According to DFT (PBEsol), VHfCN (P4/nmm) has an elastic stiffness coefficient c33 of 415.6 GPa, an elastic stiffness coefficient c44 of 135.3 GPa, a VRH Poisson's ratio of 0.239, a polycrystalline longitudinal elastic wave velocity vl of 6.982 km/s, a transverse elastic wave velocity in the polycrystal of 4.089 km/s and a θD from the mean sound velocity of 618.9 K.